DFT results

Calculations on MgNi₄As₂ (space group P4₂/mnm, No. 136) with v2-sregTM yield an electronic DOS in a window of about ±0.4 eV centered on the Fermi energy of 0.624 states/eV per atom.